Formula, Functional, Remark, NAC-corrected ω_max at Γ [cm^-1]
δ-TiN, r2SCAN-L, "the same as without the splitting, since it is a metal in r²SCAN-L", 518